Simulation summary

We ran r2SCAN+rVV10 on Na(110) grown on monoclinic Al2O3(100) and found that its minimum interfacial distance is 2.57 Å and its interfacial dipole is 0.654 eV.
We ran r2SCAN+rVV10 on Cu2SnTe3(101) grown on CeO2(111) (remark: this method failed a lab check: work of separation) and found that its ideal work of separation is 0.671 J/m².
We ran r2SCAN+rVV10 on P2/c ScNbO4(110) on F-43m AlSb(110) and found that its ideal work of separation is 0.734 J/m², its minimum interfacial distance is 1.76 Å and its interfacial dipole is -0.614 eV.
When trigonal SiO2(01-11) on top of La2SiO5(010) is calculated with r2SCAN+rVV10 with HSE06 band edges, the valence band discontinuity ΔEv (positive if higher in SiO2) is -0.922 eV and the conduction band discontinuity ΔEc (positive if higher in SiO2) is 0.700 eV.
When the Al(I) alloy at 550 K is calculated with r2SCAN, the grain boundary segregation free energy is -1.79 eV, the ΔE_seg (deepest site) is -2.25 eV and the misfit volume ΔV is 18.7 Å^3.
When monolayer HfSe2 on Re(0001) is calculated with r2SCAN+rVV10 with HSE06 band edges (remark: this method failed a lab check: a barrier's change between two contacts, against spectra), the barrier height ΦBn is 0.216 eV and the barrier height ΦBp is 0.920 eV.
When InGaAs2(100) [zincblende (110)] grown on SrSe(100) is calculated with r2SCAN+rVV10, the ideal work of separation is 0.386 J/m², the minimum interfacial distance is 2.80 Å and the interfacial dipole is 1.07 eV.
We ran r2SCAN+rVV10 on Pnma LaAsTe(100) on P63/mmc MoTe2(0001) and found that its ideal work of separation is 0.502 J/m², its minimum interfacial distance is 3.22 Å and its interfacial dipole is -1.76 eV.
We ran HSE06+SOC on Al0.3125Ga0.6875N/In0.0625Al0.9375N on AlN(0001) and found that its conduction band discontinuity ΔEc (positive if higher in In0.0625Al0.9375N) is 0.584 eV, its calculated Eg(Al0.3125Ga0.6875N) is 3.97 eV and its calculated Eg(In0.0625Al0.9375N) is 4.97 eV.
We ran r2SCAN on Al1 Fe1 Sc1 (Amm2) and found that its ρ is 4.36 g/cm^3, its energy relative to the most stable decomposition products is 1 meV per atom, its energy of cohesion is 4.46 eV/atom and its density of states at the Fermi level is 0.40 per eV per atom.
We ran r2SCAN+rVV10 with HSE06 band edges on the BaF2(111) (fluorite structure)/Au(001) interface and found that its barrier height ΦBn is 4.35 eV.
When LiGa(110) grown on ZrPtGe(001) is calculated with r2SCAN+rVV10, the ideal work of separation is 2.60 J/m², the minimum interfacial distance is 2.43 Å and the junction contact potential is -1.16 eV.